the gas-phase dissociation MoBr2⁺ → MoBr⁺ + Br by ωB97M-V//ωB97X-D3(BJ) (remark: not checked against measurements) -> dissociation energy D_0 2.63 eV
cubic platinum [Fm-3m], bound vacancy–fluorine pair, F in 12-fold Pt coordination by r2SCAN+rVV10 on rescaled r2SCAN geometries (remark: not checked against measurements; run without spin, though r2SCAN would give the crystal moments) -> Eb of interstitial F to the vacancy (no ZPE, Eb > 0 for attraction) 2.83 eV, zero-point-corrected vacancy binding energy E_bind of interstitial F (ZPE from r2SCAN, positive when binding is favorable) 2.87 eV
dissociative (e,2e) reaction of gas-phase TaO2Cl leading to neutral TaOCl and the O⁺ ion by PBE0-D3(BJ)//ωB97X-D3(BJ) (remark: not checked against measurements; a ground state's spin is unsure; lacks the spin-orbit correction) -> thermodynamic threshold energy at 0 K 20.67 eV
bare RuO2(110) by rev-vdW-DF2 -> work function 5.7 eV
transition state in the aqueous oxidation of the Ge-Ge bond of GeH(GeH3)(OH)-GeH3 (a cluster model of germanium) by HO2⁻, 3 further explicit waters, etchant at 1 mol/L, one-step oxidation; at this point: 2 Ge-O bonds form, Ge-Ge breaks, O-O breaks and H transfer by ωB97M-V/SMD//B3LYP-D4 -> WBI of the Ge–Ge bond to the leaving group 0.63, intrinsic atomic orbital partial charge on the central germanium atom 0.77 e, IAO atomic charge on the departing Ge atom 0.13 e, Ge-O WBO (bond being formed) 0.57
bare Ru(0001), C atom (bonded to 3 H and O) of intact adsorbed MeOH, coverage 0.99 per nm² by r2SCAN ΔSCF on r2SCAN+rVV10 geometries (remark: not checked against measurements) -> core-level C 1s binding-energy shift (relative to C bonded to 3 H and O in gaseous MeOH, after adding the adsorbate-free surface's work function) -1.22 eV, initial-state part of the C 1s shift (relative to C bonded to 3 H and O in gaseous MeOH, after adding the adsorbate-free surface's work function) 1.49 eV, final-state (screening) part of the C 1s shift (relative to C bonded to 3 H and O in gaseous MeOH, after adding the adsorbate-free surface's work function) -2.71 eV
amorphous In-Ga oxide (In:Ga = 1:5), Ga atom (neighbours O at 1.83, 1.85 and 1.90 Å; nearest metal Ga at 3.15 Å; 1.72 Å from the defect) at an O vacancy (charge +1; the missing O was bonded to 3 Ga; nearest metals Ga at 1.7 Å, Ga at 1.8 Å, Ga at 2.3 Å, Ga at 2.7 Å and Ga at 3.4 Å) by HSE06 on r2SCAN geometries (remark: not checked against measurements; a learned potential made the glass; the structure isn't a minimum in HSE06; this method's Ga and In couplings were 30 to 70% too small in two measured radicals; the isotropic part lacks core polarization; this form is never the stable one in HSE06) -> isotropic component of the ⁶⁹Ga hyperfine coupling tensor 717 MHz, ⁶⁹Ga principal HFCC (smallest in magnitude) 676 MHz, intermediate-magnitude principal value of the ⁶⁹Ga hyperfine tensor 678 MHz, principal value of A(⁶⁹Ga) with the largest magnitude 798 MHz
a Si dangling bond (backed by two O and one Si) with added H near the interface of SiO2 on Si0.75Ge0.25(110) strained to Si, 1.4 Å into the amorphous SiO2 from interface 1 by HISS (remark: one site in one model; a lower structure may be missing; the same calculation in HSE06 missed its lab check) -> binding energy of H relative to a free H atom (positive if bound), charge state 0 before and after binding 3.88 eV, E_bind(H) (relative to the isolated atom, εF at the VBM of Si0.75Ge0.25, positive if exothermic) 3.40 eV, binding energy relative to an isolated H atom with the Fermi level at midgap of Si0.75Ge0.25 (positive = bound) 3.88 eV, Eb vs. free H atom (EF = Ec of Si0.75Ge0.25, > 0 if bound) 3.88 eV
Pt diffusion in bulk fcc Cu by RPBE (remark: the same calculation in r2SCAN missed its lab check) -> activation energy of diffusion, Ea, with any defect formation energy included 2.05 eV
single gas-phase pair of neutral Ga and Sr atoms, energy: CM frame, scattering: classical, potential: repulsive part, state: lowest found by scalar-relativistic MP2 (remark: not checked against measurements) -> transport cross section at 100 eV 4.31 Å², transport cross section at 300 eV 2.58 Å², transport cross section at 1000 eV 1.41 Å², transport cross section at 3000 eV 0.745 Å²
otherwise clean Ge(001)-2×1, reaction SiH2* → SiH* + H* (decomposition of an adsorbed fragment; the group's H moves to a surface Ge atom that is two bonds from its site) bridging the two atoms of one dimer (Ge and Ge), 2.56 nm² cell by RPBE//r2SCAN+rVV10 (remark: not checked against measurements) -> reaction energy 0.33 eV
carbon as an impurity at the asymmetrical 52.2° (3 -4 0)//(2 -11 10) boundary (Σ = 75) in RuAl with the CsCl structure, most stable arrangement found, 3.0 solute atoms per nm² by RPBE (remark: not checked against measurements; the solute changed the boundary's structure) -> mean energy of segregation per solute atom from its most stable position in bulk RuAl (negative if exothermic) -1.26 eV
zinc-blende AlP [F-43m], C on Al's site, charge +1 by hybrid DFT (HSE06) -> radial distance R of the 4 nearest P atoms from C 1.98 Å, C–P bond-stretching force constant (4 nearest P neighbours) 5.1 eV/Å²
(OH + H)/Si0.5Ge0.5(100) (one Si–OH and one Ge–H per dimer, alternate sides of the row), etch step (*Ge)(*GeH)(*Si)Si(OH) + HCl(g) → (*Ge)(*GeH)SiCl(OH) + *SiH (HCl breaking the Si-Si back bond), Si site, nearest neighbors before the step: O 1.66 Å, Si 2.36 Å, Ge 2.40 Å, Ge 2.47 Å, bond broken: 2.36 Å, cell area: 1.22 nm² by r2SCAN+rVV10 (remark: one random arrangement of the alloy) -> change in surface-normal dipole per cell at the TS vs. the pre-reaction surface (outward positive) -0.45 e Å, Hirshfeld partial charge on the reacting chlorine in the transition state -0.17 e, Hirshfeld partial charge on the reacting hydrogen in the transition state -0.01 e, dipole change Δμ per cell along the outward surface normal (adsorbed-product state minus starting surface) -0.27 e Å
the gas-phase ion-pair formation e⁻ + MoCl2(CO) → MoCl2⁻ + CO⁺ + e⁻ by PBE0-D3(BJ)//ωB97X-D3(BJ) (remark: not checked against measurements; a ground state's spin is unsure) -> thermodynamic threshold energy at 0 K 12.81 eV
N2O/hydroxylated β-Ga2O3(010) with terminal and bridging OH coverages of 5.8 and 5.8 nm⁻² respectively, adsorbed without dissociation, 0.73/nm² by r2SCAN+rVV10 -> q_ads (Bader, net) -0.01 e, ΔE_vac on adsorption -0.01 eV
β-Si3N4(0001) with surface densities of 6.0 nm⁻² for NH2 and 6.0 nm⁻² for NH, band of the N-H stretch of hydrogen-bonded NH2 bonded to Hf and Si (one mode per cell) at the reacting site after the step N-HfCl3* + NH3 → N-HfCl2(NH2)* + HCl (earlier: HfCl4 binds at N-H and loses Cl as HCl), cell covering 1.5 square nanometres by DFT (PBEsol) (remark: not checked against measurements; the product may have lower forms; rough, from few k-points) -> infrared intensity per cell, sum of the two in-plane polarizations 450 km/mol
*CF2O → *CF2 + *O over Rh(211) by harmonic transition-state theory on optB88-vdW//rev-vdW-DF2 (remark: the same calculation in rev-vdW-DF2 missed its lab check on barriers) -> log10(kf/s⁻¹) at 200 °C 4.3, log10(kf/s⁻¹) at 300 °C 5.8, log10(kf/s⁻¹) at 400 °C 6.9, log10(k_rev/s⁻¹) at 300 °C, per site at unit coverages 2.9, log10 of the reaction probability per gas-surface collision at 300 °C -3.7
the gas-phase dissociative electron attachment e⁻ + Sb(SH)2 → Sb(SH) + SH⁻ by B2GP-PLYP-D3(BJ)//ωB97X-D3(BJ) (remark: not checked against measurements) -> thermodynamic threshold energy at 0 K 0.25 eV
orthorhombic titanium disilicide [Fddd], isolated 0.64 nm thick (001) slab, 3-atomic-layer slab with an ordered overlayer of 5.1 H atoms per nm² adsorbed on its upper surface, axes chosen so that a < b < c by PBEsol on rescaled r2SCAN geometries -> Fermi-level DOS normalized per conductor atom 0.568 states/(eV atom)
the reaction MoO2(CH3)Br* + H* → MoO2Br* + CH4* on Mo(321) by harmonic transition-state theory on optB88-vdW//rev-vdW-DF2 (remark: the same calculation in rev-vdW-DF2 missed its lab check on barriers; only an estimate, as no saddle converged) -> lg(kf/s⁻¹) at 200 °C, site-normalised, unit coverages -1.9, lg(kf/s⁻¹) at 300 °C, site-normalised, unit coverages 0.7, lg(kf/s⁻¹) at 400 °C, site-normalised, unit coverages 2.5, log10(k_rev/s⁻¹) at 300 °C, per site at unit coverages 1.0
SiO2 on (001)-oriented Si, Si dangling bond (backed by three Si, a model of the Pb1 centre) with added S near the interface, at a depth of 0.7 Å in the Si from interface 2 by hybrid DFT (HSE06) (remark: one site in one model; the site was built around H, so may be tight; a lower structure may be missing; the passivant also bonds to other atoms; not checked against measurements) -> binding energy of S relative to a free S atom (positive if bound), charge state +1 before and after binding 3.50 eV, binding energy of S relative to a free S atom (positive if bound), charge state 0 before and after binding 3.24 eV, energy gained on binding a free sulfur atom when the Fermi level lies at the valence band maximum of silicon 3.35 eV, binding energy referenced to a single S atom in vacuum (Fermi level midway between the Si VBM and CBM, positive for exothermic binding) 3.24 eV
Co(iPr-amd) adsorbed on Co(0001), iPr-amd: N,N'-diisopropylacetamidinate by r2SCAN+rVV10//rev-vdW-DF2 (remark: the same calculation in rev-vdW-DF2 missed its lab check) -> formation energy taking Co(s), CH4(g), NH3(g) and H2(g) as the reference states 6.85 eV
(2×1) Si(100) with H on every dimer atom, one each, etch step (*Si)2SiF2 + HF(g) → (*Si)SiF3 + *SiH (HF breaking the Si-Si back bond; once the site has reacted with 1 HF), simulation cell with a 1.18 nm² cross-section parallel to the surface by transition-state theory on ωB97M-V//r2SCAN+rVV10 (remark: r2SCAN+rVV10 missed its lab check on barriers) -> log10 of the rate per empty site in s⁻¹ for gas-phase reactant at 1 Torr crossing the barrier at 25 °C -20.2, log10 of the rate per empty site in s⁻¹ for gas-phase reactant at 1 Torr crossing the barrier at 250 °C -10.3, log10 of the rate per empty site in s⁻¹ for gas-phase reactant at 1 Torr crossing the barrier at 600 °C -4.9, log10 of the kinetic constant in s⁻¹ for the adsorbed molecule passing over the barrier at 25 °C -14.9, log10 of the kinetic constant in s⁻¹ for the adsorbed molecule passing over the barrier at 250 °C -3.4